AlMe2Cl on clean Cu(111) (coverage 1.14 × 10¹⁴ cm⁻², molecular state) was studied in rev-vdW-DF2, where its shortest interfacial Cl-Cu bond, adsorbate Cl to substrate Cu equals 2.41 Å.